DFT results

Q: What does r²SCAN+rVV10//rev-vdW-DF2 give for SiH3CH3(a) → CH3(a) + SiH3(a), Ti5Si3(0001), Si/Ti termination (remark: the same calculation in rev-vdW-DF2 missed its lab check; run without spin, with rev-vdW-DF2's change with spin added; the program warned about an electronic state; it probably has a faster way to split)?
A: The activation barrier relative to the adsorbed reactant is 1.26 eV and the transition-state energy referenced to the vapour-phase reactant is -1.40 eV.

Q: What does RPBE//rev-vdW-DF2 give for Ir(CH2CCH2)* → Ir* + CH2CCH2* on the Ir(111) surface?
A: The activation barrier relative to the adsorbed reactant is 0.69 eV.

Task: estimate the rev-vdW-DF2 result for the reaction Ru(cyclo[CH2CHCHCHCHCH])(cymene)* → Ru(cymene)* + cyclo[CH2CHCHCHCHCH]* on Ru(10-11) (cymene: p-cymene) (remark: this method missed its lab check; the barrier may be too low, as DFT didn't follow the whole path; the barrier may be far too high, as the path may not begin at the reactant's lowest pose).
Answer: activation barrier relative to the adsorbed reactant 0.89 eV

Task: estimate the optB88-vdW//rev-vdW-DF2 result for the reaction Cu(acac)2* → Cu(acac)* + acac* on Al-terminated θ-CuAl2(001) precovered with 1.1 acac per nm² (1.83 nm² cell, acac: acetylacetonate) (remark: the same calculation in rev-vdW-DF2 missed its lab check on clean surfaces' barriers; it may split as it lands; the barrier may be far too high, as the path may not begin at the reactant's lowest pose; the surface itself rearranges).
Answer: activation barrier relative to the adsorbed reactant 1.28 eV

Task: estimate the rev-vdW-DF2 result for the reaction NiO(EtCp)* → Ni(EtCp)* + O* on Ni(111) (remark: this method missed its lab check).
Answer: activation barrier relative to the adsorbed reactant 0.17 eV

Task: estimate the r²SCAN+rVV10//rev-vdW-DF2 result for the dissociation step *CH3C(O)2CHC(CH3)O → *CH3C(CH)O + *CH3C(O)O on the (111) facet of Cu (remark: the same calculation in rev-vdW-DF2 missed its lab check).
Answer: activation barrier relative to the adsorbed reactant 0.45 eV

Task: estimate the rev-vdW-DF2 result for CH2N* → CH2* + N* on the Si-terminated NiSi2(111) surface (remark: this method missed its lab check).
Answer: activation barrier relative to the adsorbed reactant 1.70 eV

Q: What does rev-vdW-DF2 give for Ta(CH3O)3N* → Ta(CH3O)2N* + CH3O* on the N-terminated ε-TaN(10-11) surface (remark: this method missed its lab check)?
A: The activation barrier relative to the adsorbed reactant is 0.45 eV.

Task: estimate the RPBE//rev-vdW-DF2 result for the reaction CH3CH2I* → C2H5* + I* on Co(0001) (remark: the barrier may be too low, as DFT didn't follow the whole path).
Answer: activation barrier relative to the adsorbed reactant 0.30 eV and transition-state energy referenced to the vapour-phase reactant 0.15 eV

Task: estimate the rev-vdW-DF2 result for the dissociation step OH(a) → H(a) + O(a) on TiAl(110) (γ phase, Al termination) (remark: this method missed its lab check).
Answer: activation barrier relative to the adsorbed reactant 0.52 eV

Task: estimate the RPBE//rev-vdW-DF2 result for the reaction AlCl2I* → AlCl2* + I* on Al-terminated Al3Ti(110).
Answer: activation barrier relative to the adsorbed reactant 0.06 eV and transition-state energy referenced to the vapour-phase reactant -1.20 eV

Q: What does rev-vdW-DF2 give for the reaction Ti(cyclo[CCHCHCHCH])Cl3* → TiCl3* + cyclo[CCHCHCHCH]* on Si-terminated TiSi(210) (axes b < c < a) (remark: this method missed its lab check; a bond is so stretched that an adsorbate may be little more than its pieces)?
A: The activation barrier relative to the adsorbed reactant is 0.18 eV.

Task: estimate the optB88-vdW//rev-vdW-DF2 result for the dissociation step *Mo(CH3)F5 → *MoF5 + *CH3 on the (321) facet of Mo (remark: the same calculation in rev-vdW-DF2 missed its lab check; further bonds break past the saddle).
Answer: activation barrier relative to the adsorbed reactant 0.01 eV

Task: estimate the optB88-vdW//rev-vdW-DF2 result for the reaction CH3O* → HCHO* + H* on Si-terminated TaSi2(10-12) (remark: the same calculation in rev-vdW-DF2 missed its lab check).
Answer: activation barrier relative to the adsorbed reactant 1.61 eV

Task: estimate the RPBE//rev-vdW-DF2 result for the elementary step C5H6* → C5H5* + H* on the Al/Rh-terminated (110) surface of RhAl.
Answer: activation barrier relative to the adsorbed reactant 1.01 eV and transition-state energy referenced to the vapour-phase reactant 0.59 eV

Task: estimate the rev-vdW-DF2 result for the reaction CH2NC(CH3)NC* → CHNC(CH3)NC* + H* on Rh(111) (remark: this method missed its lab check).
Answer: activation barrier relative to the adsorbed reactant 0.37 eV

Q: What does rev-vdW-DF2 give for SiFCH3* → SiCH3* + F* on the Si-terminated tetragonal WSi2(112) surface (remark: this method missed its lab check; the surface itself rearranges)?
A: The activation barrier relative to the adsorbed reactant is 0.68 eV.

Task: estimate the rev-vdW-DF2 result for SiBrI* dissociation to SiBr* and I* on C54-phase TiSi2(131) with mixed Si/Ti termination (indexed with a < b < c) (remark: this method missed its lab check; a bond is so stretched that an adsorbate may be little more than its pieces; a lower path, on which other bonds change too, may exist; the barrier may be far too high, as the path may not begin at the reactant's lowest pose; the path may not begin at the reactant's pose).
Answer: activation barrier relative to the adsorbed reactant 1.08 eV

Task: estimate the r²SCAN+rVV10//rev-vdW-DF2 result for CH3NH2(a) → CH3(a) + NH2(a), CoAl(110), Al/Co termination (remark: the same calculation in rev-vdW-DF2 missed its lab check; the slab's lower magnetic state isn't used).
Answer: activation barrier relative to the adsorbed reactant 2.19 eV and transition-state energy referenced to the vapour-phase reactant 0.90 eV

Q: What does r²SCAN+rVV10//rev-vdW-DF2 give for the reaction Al(CH3)3* → Al(CH3)2* + CH3* on Al/Ni-terminated NiAl(110) precovered with 22.4 Ni per nm² (0.94 nm² cell) (remark: the same calculation in rev-vdW-DF2 missed its lab check on clean surfaces' barriers; the surface itself rearranges; may include the slab's own magnetism; the program warned about an electronic state; the layer rearranges into a higher form than its reference, and a lower one may exist; an adsorbed state may be short-lived)?
A: The activation barrier relative to the adsorbed reactant is 0.12 eV.

Task: estimate the optB88-vdW//rev-vdW-DF2 result for the reaction CH2CN* → CH2* + CN* on Si-terminated IrSi(011) (axes b < a < c) (remark: the same calculation in rev-vdW-DF2 missed its lab check; the barrier may be far too high, as the path may not begin at the reactant's lowest pose).
Answer: activation barrier relative to the adsorbed reactant 1.47 eV

Q: What does optB88-vdW//rev-vdW-DF2 give for the reaction Mo(CO)* → Mo* + CO* on Mo/N-terminated β-Mo2N(001) (remark: the same calculation in rev-vdW-DF2 missed its lab check; an earlier saddle may be higher)?
A: The activation barrier relative to the adsorbed reactant is 0.44 eV.

Task: estimate the r²SCAN+rVV10//rev-vdW-DF2 result for the reaction CH2NCH* → CH2N* + CH* on Mo/Si-terminated tetragonal MoSi2(110) (remark: the same calculation in rev-vdW-DF2 missed its lab check).
Answer: activation barrier relative to the adsorbed reactant 1.00 eV

Q: What does RPBE//rev-vdW-DF2 give for HCO* → CH* + O* on the Al-terminated RuAl(100) surface?
A: The activation barrier relative to the adsorbed reactant is 0.48 eV.

Task: estimate the rev-vdW-DF2 result for the reaction CH2CCC* → CH2C* + C2* on Co/Si-terminated CoSi(100) (remark: this method missed its lab check).
Answer: activation barrier relative to the adsorbed reactant 1.21 eV

Q: What does rev-vdW-DF2 give for CNH* dissociation into NH* and C* on the Si-terminated Mo3Si(110) surface (remark: this method missed its lab check)?
A: The activation barrier relative to the adsorbed reactant is 1.12 eV.

Task: estimate the rev-vdW-DF2 result for the surface reaction cyclo[CH(SiCl2)CHCHCHCH]* → (C5H5)* + SiCl2* over the Ni/Si-terminated (111) plane of NiSi (remark: this method missed its lab check; the barrier may be too low, as DFT didn't follow the whole path).
Answer: activation barrier relative to the adsorbed reactant 0.56 eV

Task: estimate the rev-vdW-DF2 result for the loss of one H atom from adsorbed SiH(CH3)2 to the W(110) surface, leaving Si(CH3)2* and H* (remark: this method missed its lab check).
Answer: activation barrier relative to the adsorbed reactant 0.14 eV

Task: estimate the optB88-vdW//rev-vdW-DF2 result for the reaction Ru(CH2C(CH)CH2)* → Ru* + CH2C(CH)CH2* on Ru/Si-terminated CsCl-type RuSi(110) (remark: the same calculation in rev-vdW-DF2 missed its lab check).
Answer: activation barrier relative to the adsorbed reactant 1.47 eV

Task: estimate the rev-vdW-DF2 result for the surface reaction SiH2Cl2* → SiHCl2* + H* on the Si-terminated MnP-type RhSi(011) surface (axes b < a < c) (remark: this method missed its lab check; the top lies below the separated reactants or products).
Answer: activation barrier relative to the adsorbed reactant -0.01 eV and transition-state energy referenced to the vapour-phase reactant -0.48 eV

Q: What does rev-vdW-DF2 give for the formation of Al(CH3CH(CH2)CH3)3* and Cl* from Al(CH3CH(CH2)CH3)3Cl* on the Al3Ta(110) slab terminated by Al atoms (remark: this method missed its lab check)?
A: The activation barrier relative to the adsorbed reactant is 0.48 eV.

Task: estimate the optB88-vdW//rev-vdW-DF2 result for CH3CHCHC(CH3)O* → CH3CCHC(CH3)O* + H* on Al/Ir-terminated IrAl(110) (remark: the same calculation in rev-vdW-DF2 missed its lab check).
Answer: activation barrier relative to the adsorbed reactant 0.93 eV and transition-state energy referenced to the vapour-phase reactant -0.94 eV